Simulation summary

When Ni on Si's site in 4H-SiC (P63mc) (4H polytype, hexagonal (h) Si site, charge -2, 2 unpaired electrons, no free-carrier scattering, 1e20 defects/cm³, averaged over directions) is calculated with PBEsol (partly with r2SCAN force constants) + T-matrix and Boltzmann transport (remark: the same calculation in r2SCAN missed its lab check on dopants that give free carriers; the defect's scattering is probably a little low; leaves out scattering by the defect's spin or reorientation; from a small supercell, whose images affect the defect strongly; the force constants are rough; sensitive to a small gap between the defect's levels), the reduction in lattice thermal conductivity at 300 K is 83 % and the added lattice thermal resistivity Δ(1/κ_L) at 300 K is 11 m K/kW.